First-principles data

r2SCAN+rVV10 predicts that the TaNi2(112)/BeO2H2(001) interface has a shortest film–substrate distance of 2.11 Å and a dipole-induced potential shift at the interface of 0.35 eV.